DFT results

When a surface Hf atom (bonded to 4 O and 2 F, and to O of the adsorbate; 1.1 Å below the adsorbate-free surface's top heavy atom) beside intact adsorbed CO2 on fluorinated m-HfO2(001) with 7.6 bridging F/nm² (at a coverage of 0.95/nm²) is calculated with r2SCAN+rVV10 (remark: one of several forms of this termination; the surface is metastable, as it has a lower form), the length of the shortest hafnium–oxygen bond is 1.93 angstrom, the length of the longest hafnium–oxygen bond is 2.21 angstrom, the length of the shortest hafnium–fluorine bond is 2.10 angstrom, the length of the longest hafnium–fluorine bond is 2.17 angstrom and the bond length between surface Hf and adsorbate O is 2.43 angstrom.